According to r²SCAN-D4//ωB97X-D3(BJ), the gas-phase abstraction pathway from Si(OCH₃)₄ + Cl to Si(OCH₂)(OCH₃)₃ + HCl has an enthalpy of reaction at 298 K of -42.4 kJ/mol.